formula  system  functional  remark  result
H3PO4-mediated splitting of the Ge–O bond in the GeF3-OSi(OH)3 cluster model of germanium silicate in aqueous media  plus 3 explicit H2O, etchant conc. 1 M, proceeding associatively  ωB97M-V/C-PCM//B3LYP-D4  this method missed its lab check; no saddle was found, so a constrained structure stands in for it  ΔG_TS1 relative to the sum of the isolated reactants (Ge–O bond making, T = 25 °C) 14.3 kJ/mol
Si–N bond-breaking reaction between OH⁻ and a cluster mimicking silicon nitride (SiF3-N(SiH3)2) under aqueous conditions  without additional explicit water molecules, etchant 1 mol L⁻¹, associative route  r2SCAN-D4/SMD//B3LYP-D4  this method missed its lab check; no saddle was found, so a constrained structure stands in for it; with so few waters the separated reactants lie too high, so the etchant seems too reactive  ΔG_TS1 relative to the sum of the isolated reactants (Si–O bond making, T = 25 °C) 20.8 kJ/mol
aqueous Si-Br bond hydrolysis in the halogen-etched Si model cluster Si(SiH3)3-Br  microsolvated by 4 additional waters, in pure water, associative channel  PBE0-D3(BJ)/SMD//B3LYP-D4  this method missed its lab check; no saddle was found, so a constrained structure stands in for it  ΔG_TS1 relative to the sum of the isolated reactants (Si–O bond making, T = 25 °C) 39.7 kJ/mol